formula  symmetry  system  functional  remark  net spin moment of the cell [μB]
cubic Cu2InMn  Fm-3m, No. 225  Re_Mn defect, substituted fraction x = 1/8  DFT-LDA  doubtful  27.11
cubic CoHfRuSc  F-43m, No. 216  Ir_Co defect, substituted fraction x = 1/8  DFT (PBEsol)  doubtful  0.869